clean (0001) surface of ruthenium, C atom (bonded to 3 H and Al, and to Ru of the surface; one of 2 alike) of intact adsorbed AlMe2(OiPr), adsorbed at an areal density of 0.99/nm²
functional: r2SCAN on r2SCAN+rVV10 geometries
remark: at best metastable, as a reacted form is lower
Bader charge of C (ground state): -0.75 e
Bader charge of C (with the core hole, counting its charge): -1.39 e
adsorbate's gain of Bader electrons with the core hole (which overstates the charge transfer): 0.53

interstitial hydrogen near the interface between amorphous Al₂O₃ and the underlying amorphous InGaZn₄O₇, within amorphous Al₂O₃, 1.5 Å off interface 2, attached to 1 O in charge state q = +1, to 2 In in charge state q = -1, electron chemical potential at the VBM of a-InGaZn₄O₇, H₂ molecules as reference
functional: HSE06 hybrid DFT
remark: one site in one model; its depth differs with its charge; not checked against measurements
formation energy (charge -1): 3.95 eV

bare cobalt(0001), reaction CoCp2 → C10H9Co* + H* (by C-H scission; CoCp2 = bis(cyclopentadienyl)cobalt) at a full inhibitor layer of bis(dimethylamino)dimethylsilane (bound by SiMe2(NMe2)2 → SiC6H17N2* + ½ H2; 0.7 per nm²), 1.47 nm² of surface per supercell
functional: rev-vdW-DF2//r2SCAN+rVV10
remark: not checked against measurements; its electronic state is in doubt
transition-state energy (relative to the separated reactants): -0.92 eV
activation barrier (from the adsorbed state): 0.12 eV
shift of the transition-state energy by the inhibitor (inhibited less uninhibited surface, each at its best site): 0.13 eV

wurtzite AlN with Ca on 16.7% of the cation sites and Zr on 16.7% of the cation sites, (0001) film at 0% biaxial strain, one quasi-random Al32Ca8Zr8N48 cell
functional: DFT-LDA
remark: the same calculation in r2SCAN+rVV10 missed its lab check
electromechanical coupling kt²: 14.7 %

bare molybdenum(110), reaction Mo(CO)6 → Mo(CO)5* + CO* at a full inhibitor layer of (dimethylamino)trimethylsilane (bound by SiMe3(NMe2) → SiC5H14N* + ½ H2; 2.0 per nm²), less one molecule per cell,, 1.54 nm² surface unit cell, gas-phase pressure of 10 Pa
functional: transition-state theory on r2SCAN+rVV10
remark: not checked against measurements; from a constrained structure, not a true saddle; the product can fall back, so it assumes a further step that takes 1 s; with estimated vibrations
log10 of the net rate per site in s⁻¹, ignoring competing reactions (150 °C): 4.0
log10 of the net rate per site in s⁻¹, ignoring competing reactions (250 °C): 3.8
log10 of the net rate per site in s⁻¹, ignoring competing reactions (350 °C): 3.5

gaseous Mo(NtBu)(NMe2)⁺, triplet, cation of: (tert-butylimido)(dimethylamido)molybdenum
functional: ωB97M-V//ωB97X-D3(BJ)
remark: the singlet is spin-contaminated, so the true gap may differ much; a ground state's spin is unsure
electronic energy of the singlet relative to the triplet: 0.26 eV

(110) face of bare tungsten, ordered monolayer of the amine C10H6F17N (R-NH2 → RNH2*, R = 1H,1H,2H,2H-perfluorodecyl), 3.54 molecules per square nanometre, with 1 in the computational cell
functional: optB88-vdW on rev-vdW-DF2 geometries
remark: not checked against measurements
reaction energy per molecule (from the uncoated surface and the gas, negative if favourable): -2.33 eV

zinc-blende GaAs [F-43m], Hf on Ga's site, charge +1, atom: As with 3 Ga at 2.48 Å and 1 Hf at 2.57 Å, 2.6 Å from the defect
functional: r2SCAN ΔSCF
remark: such values missed their lab check; one k-point can split like atoms by about 0.3 eV
core-level As 3d binding-energy shift (relative to the perfect crystal): 0.12 eV
initial-state part of the As 3d shift (relative to the perfect crystal): 0.05 eV
final-state (screening) part of the As 3d shift (relative to the perfect crystal): 0.07 eV

wurtzite GaN [P63mc], interstitial W, net spin 0 μB at charge +4 and 1 μB at charge +3, in a metastable form at charge +4
functional: DD-r2SCAN
transition level above valence band (+4/+3): 1.04 eV
transition level below conduction band (+4/+3): 2.65 eV

amorphous SiO₂ with 4.1 Si-CH₃ groups/nm², reaction aniline → NHPh* + H* (by N-H scission, opening one of the surface's Si-O bonds), 1.45 nm² of surface per supercell
functional: rev-vdW-DF2//r2SCAN+rVV10
remark: r2SCAN+rVV10 missed its lab check on barriers; may include the release of crowding strain; one patch of a glass that a learned potential made; the saddle covers only part of the step; the slab may have a lower form
activation barrier (from the adsorbed state): 1.28 eV
transition-state energy (relative to the separated reactants): 0.52 eV

Si2Cl6 adsorbed on bare rutile SnO2(110), coverage 0.78 per nm², intact
functional: HSE06-D3//r2SCAN+rVV10
remark: not checked against measurements; depends on the slab's thickness; at best metastable, as a reacted form is lower in r2SCAN+rVV10
adsorption energy (negative if bound): -1.19 eV

beta-trisilicon tetranitride, C interstitial (Cᵢ), charge -2, on the N site with 3 Si at 1.73 to 1.74 Å, atom: N with 1 C at 1.50 Å and 3 Si at 1.76 to 2.05 Å, part of the defect
functional: r2SCAN meta-GGA
Bader charge of N (ground state): -1.80 e

Mo(CO)₄ adsorbed on the Si-terminated (112) surface of tetragonal MoSi₂
functional: rev-vdW-DF2
remark: some starts fell apart, so it may be short-lived
shortest bond from adsorbate Mo to surface Si: 2.74 Å
shortest bond from adsorbate Mo to surface Mo: 3.16 Å
shortest bond from adsorbate C to surface Si: 1.89 Å
shortest bond from adsorbate C to surface Mo: 2.13 Å
shortest bond from adsorbate O to surface Si: 1.74 Å
longest Mo-C bond length within the adsorbate: 2.33 Å

gaseous SiCl3(OPh), name: trichloro(phenoxy)silane
functional: binary-encounter-Bethe (BEB) theory on Hartree-Fock orbitals with an ωB97M-V threshold
remark: not checked against measurements
total electron-impact ionization cross section at 10 eV: 0.217 Å²
total electron-impact ionization cross section at 12 eV: 0.881 Å²
total electron-impact ionization cross section at 15 eV: 2.72 Å²
total electron-impact ionization cross section at 20 eV: 7.73 Å²
total electron-impact ionization cross section at 30 eV: 15.5 Å²
total electron-impact ionization cross section at 50 eV: 22.3 Å²

non-crystalline HfO₂ with 6.7 surface OH groups per square nanometer, reaction O-H* + Hf(OtBu)4 → O-Hf(OtBu)3* + tBuOH (Hf(OtBu)4 = tetrakis(tert-butoxo)hafnium) at a full inhibitor layer of aniline (bound by aniline + OH* → C6H6N* + H2O; 4.2 per nm²), 1.19 nm² of surface per supercell
functional: HSE06-D3(BJ)//r2SCAN+rVV10
remark: not checked against measurements; a surface atom is drawn up, over an unknown barrier; one patch of a glass that a learned potential made
reaction energy (from the separated reactants to the adsorbed products): 1.30 eV

HfSi [Pnma], interstitial Cl
functional: r2SCAN meta-GGA
remark: not checked against measurements
formation energy relative to that of Cl's most stable site (extreme Hf-rich limit, where a native defect costs no energy): 5.31 eV
formation energy relative to that of Cl's most stable site (extreme Si-rich limit, where a native defect costs no energy): 3.09 eV
formation energy relative to that of Cl's most stable site (chemical potentials midway between their two extremes): 3.35 eV

Ar–Sr pair (neutral atoms, isolated), positive sign corresponds to δ+ on Sr, lowest electronic state obtained
functional: scalar-relativistic r2SCAN
dipole moment (0.6 Å apart): 1.31 D
dipole moment (0.7 Å apart): 1.27 D
dipole moment (0.8 Å apart): 0.94 D
dipole moment (0.9 Å apart): 0.75 D
dipole moment (1 Å apart): 0.95 D
dipole moment (1.1 Å apart): 0.90 D

polar orthorhombic (Pca21) Hf0.5Zr0.5O2 with Gd on 12.5% of the cation sites and compensating vacancies on 3.12% of the O sites, (001) film at 0% biaxial strain, one quasi-random Hf14Zr14Gd4O62 cell
functional: DFT (PBEsol)
remark: not checked against measurements
lattice constant a: 5.257 Å
lattice constant b: 5.080 Å
lattice constant c: 5.129 Å

Ta₄N₃ [I4/mmm, no. 139], substitutional Ni on the N site (NiN), ordered alloy, lowest of the nonequivalent lattice sites
functional: optB86b-vdW on r2SCAN geometries
remark: not checked against measurements
solution energy (against bulk Ni and N2): 4.79 eV

interstitial H in amorphous In-Ga-Zn oxide (In:Ga:Zn = 2:2:1), Fermi level at the conduction band minimum, against ½H2
functional: HISS
remark: a learned potential made the glass; not checked against measurements; some of its traps are shallow in r2SCAN, and may ionise in a larger cell
standard deviation over sites of the formation energy (charge -1): 0.47 eV

O/TiN(111) (1 ML in bulk-continuation N sites, 1/3 of the O present as OH), Cl atom (bonded to Ti of the surface; accepting an H bond from O; one of 2 alike) of reacted Cl2 (split into 2 × Cl (on Ti)), adsorbed at an areal density of 1.08/nm²
functional: PBEsol ΔSCF on r2SCAN+rVV10 geometries
remark: not checked against measurements; an idealized termination; other products may be lower
core-level Cl 2p3/2 binding-energy shift (relative to Cl bonded to Cl in gaseous Cl2, after adding the adsorbate-free surface's work function): -5.82 eV

bare RuAl(110), surface Ru atom (bonded to H, 6 Al and 4 Ru, and to S of the adsorbate; 0.1 Å above the adsorbate-free surface's top heavy atom; one of 2 alike) beside reacted H2S (split into S (on Al and Ru) and 2 × H (on Ru)), coverage 1.00 per nm²
functional: PBEsol ΔSCF on r2SCAN+rVV10 geometries
remark: its lab check passed, but had no case like this; its calibration, in a metal, may not carry over; other products may be lower
core-level Ru 3d5/2 binding energy (from the Fermi level, calibrated to one measured line): 279.10 eV

gas-phase ion-pair formation e⁻ + Si(nPr)Cl3 → SiCl3⁻ + nPr⁺ (rearranged) + e⁻
functional: CCSD(T)//ωB97X-D3(BJ)
remark: not checked against measurements
thermochemical threshold energy at 0 K: 8.30 eV

surface reaction SiH₃N(CH₃)₂_ads → N(CH₃)₂_ads + SiH₃_ads on Mo₃Si(110), Si termination
functional: r2SCAN+rVV10//rev-vdW-DF2
remark: the same calculation in rev-vdW-DF2 missed its lab check; the barrier may be too low, as DFT didn't follow the whole path
activation barrier from the adsorbed reactant: 1.66 eV
energy of the transition state relative to the gas-phase reactant: -0.80 eV